Computed values

We ran DFT-r2SCAN on Ca3Ni2Sn4 (C2/m, #12) and found that its Ni 3d orbital occupancy per atom is 9.0, its band center ε_3d − E_F of occupied Ni states is -1.71 eV, its Sn 5s orbital occupancy per atom is 1.6, its band center ε_5s − E_F of occupied Sn states is -7.47 eV, its Sn 5p orbital occupancy per atom is 3.4 and its band center ε_5p − E_F of occupied Sn states is -2.46 eV.

When Ba2AgRhO6 (I4/m) is calculated with DFT-r2SCAN, the O 2p orbital occupancy per atom is 5.0 and the band center ε_2p − E_F of occupied O states is -2.55 eV.

We ran DFT-r2SCAN on Ca2MgAu4Al3 (P-4m2, #115) and found that its Au 5d orbital occupancy per atom is 9.7, its band center ε_5d − E_F of occupied Au states is -5.37 eV, its Al 3p orbital occupancy per atom is 2.8 and its band center ε_3p − E_F of occupied Al states is -3.02 eV.

When YFe2Ni (R-3m, #166) is calculated with DFT-r2SCAN, the Y 4d orbital occupancy per atom is 2.4, the band center ε_4d − E_F of occupied Y states is -2.28 eV, the Fe 3d orbital occupancy per atom is 6.7, the band center ε_3d − E_F of occupied Fe states is -2.68 eV, the Ni 3d orbital occupancy per atom is 8.8 and the band center ε_3d − E_F of occupied Ni states is -2.31 eV.

We ran r²SCAN+U on Na2UO3 (C2/m, #12) and found that its U 6d orbital occupancy per atom is 1.5, its centroid of the occupied U 6d PDOS (E_VBM = 0) is -4.89 eV, its U 5f orbital occupancy per atom is 2.8, its centroid of the occupied U 5f PDOS (E_VBM = 0) is -1.26 eV, its O 2p orbital occupancy per atom is 4.9 and its centroid of the occupied O 2p PDOS (E_VBM = 0) is -4.09 eV.

When CoNi2 (Pm, #6) is calculated with DFT-r2SCAN, the Co 3d orbital occupancy per atom is 7.7, the band center ε_3d − E_F of occupied Co states is -2.99 eV, the Ni 3d orbital occupancy per atom is 8.8 and the band center ε_3d − E_F of occupied Ni states is -2.45 eV.

When Pd6Ga2Al (P42/mnm, #136) is calculated with DFT-r2SCAN, the Al 3p orbital occupancy per atom is 1.9 and the band center ε_3p − E_F of occupied Al states is -4.88 eV.

We ran DFT-r2SCAN on Zr4PdSn (P4/mcc, #124) and found that its Zr 4d orbital occupancy per atom is 3.0, its band center ε_4d − E_F of occupied Zr states is -1.37 eV, its Pd 4d orbital occupancy per atom is 9.1, its band center ε_4d − E_F of occupied Pd states is -3.98 eV, its Sn 5s orbital occupancy per atom is 1.3 and its band center ε_5s − E_F of occupied Sn states is -8.03 eV.

When La3Pd4Sn6 (Pnma, #62) is calculated with DFT-r2SCAN, the La 5d orbital occupancy per atom is 2.1, the band center ε_5d − E_F of occupied La states is -2.25 eV, the La 4f orbital occupancy per atom is 0.2, the band center ε_4f − E_F of occupied La states is -1.55 eV, the Pd 4d orbital occupancy per atom is 9.3 and the band center ε_4d − E_F of occupied Pd states is -3.47 eV.

When Sr2Cu3Zn (Fmmm, #69) is calculated with DFT-r2SCAN, the Cu 3d orbital occupancy per atom is 9.9, the band center ε_3d − E_F of occupied Cu states is -2.95 eV, the Zn 3d orbital occupancy per atom is 10 and the band center ε_3d − E_F of occupied Zn states is -7.54 eV.

We ran DFT-r2SCAN on Pd8As2P (C2/m, #12) and found that its P 3p orbital occupancy per atom is 3.5 and its band center ε_3p − E_F of occupied P states is -5.30 eV.

We ran r²SCAN+U on MgMnO(AsO4) (P212121) and found that its O 2p orbital occupancy per atom is 5.1 and its centroid of the occupied O 2p PDOS (E_VBM = 0) is -3.53 eV.

When Sc2Pd3Cu (P-3m1, #164) is calculated with DFT-r2SCAN, the Sc 3d orbital occupancy per atom is 1.7, the band center ε_3d − E_F of occupied Sc states is -2.76 eV, the Pd 4d orbital occupancy per atom is 9.3, the band center ε_4d − E_F of occupied Pd states is -3.58 eV, the Cu 3d orbital occupancy per atom is 9.8 and the band center ε_3d − E_F of occupied Cu states is -2.47 eV.

We ran r²SCAN+rVV10 on SnI2 (C2/m, #12) and found that its Sn 5s orbital occupancy per atom is 2.0, its centroid of the occupied Sn 5s PDOS (E_VBM = 0) is -5.71 eV, its Sn 5p orbital occupancy per atom is 1.7, its I 5p orbital occupancy per atom is 5.2 and its centroid of the occupied I 5p PDOS (E_VBM = 0) is -2.22 eV.

When Na6PdAu2 (R-3m, #166) is calculated with DFT-r2SCAN, the Pd 4d orbital occupancy per atom is 9.7, the band center ε_4d − E_F of occupied Pd states is -2.01 eV, the Au 5d orbital occupancy per atom is 9.9 and the band center ε_5d − E_F of occupied Au states is -4.24 eV.

When LaMnAlGe2 (I-4m2, #119) is calculated with DFT-r2SCAN, the La 5d orbital occupancy per atom is 2.3, the band center ε_5d − E_F of occupied La states is -2.67 eV, the La 4f orbital occupancy per atom is 0.2, the band center ε_4f − E_F of occupied La states is -1.78 eV, the Mn 3d orbital occupancy per atom is 5.6 and the band center ε_3d − E_F of occupied Mn states is -3.18 eV.